RbNaPdC2 (P3m1) by HSE06 -> ρ_calc 3.378 g/cm^3, average nearest-neighbor distance 2.097 Å, lattice parameter a 5.078 Å, c 5.259 Å, average distance from the Na site to its 12 nearest neighbors 3.390 Å
AcRhH6 (R-3m), -1% biaxial strain in the (0001) plane by r2SCAN+D3(BJ)-ATM+SOC -> theoretical Eg^dir 2.724 eV
CaCu₂SiS₄ (I4̄2m, no. 121), +0.8% axial strain in the [100] direction by SevenNet-l3i5 (machine-learned potential) -> volume per atom 19.9 Å^3/atom
ordered AlSnSe₁.₅S₀.₅ (Fmm2, no. 42) by HISS -> DOS near EF (about ±0.4 eV) 0.224 states/eV per atom
Co₂C (dicobalt carbide) (Pnnm, no. 58), +1.2% axial strain in the [100] direction by PBEsol -> DOS near EF (about ±0.2 eV) 0.964 states/eV per atom, total energy per atom referenced to zero strain 0.895 meV atom⁻¹, applied uniaxial stress (σ > 0 for tension) 2.670 GPa
In7P2As4Sb (R3m) by r2SCAN -> ΔEf -0.34 eV/atom
ScSeF (Cmcm, no. 63) by PET-MAD-S 1.6 (machine-learned potential) -> bulk modulus B0 67 GPa
Cu₂CdSnTe₃S (Cm, no. 8) by PBEsol -> theoretical E_gap 0.00 eV